First-principles data

LAK run on tetragonal CuNi4Zn5 [#123] finished: density of states within about 0.2 eV of the Fermi level = 0.315 states/eV per atom
LAK run on orthorhombic HfIn5 [#65] (remark: doubtful: it includes the strain energy of another functional's geometry) finished: formation energy = 0.05 eV/atom
SevenNet-l3i5 (machine-learned potential) run on YPbO2Cl [I4mm] finished: lowest optical phonon at the zone centre (negative if imaginary) = 32.42 cm⁻¹
PBEsol run on MoNiRu [P-6m2], on the lattice of MoNiCu finished: magnetic moment = 0.00 μB/atom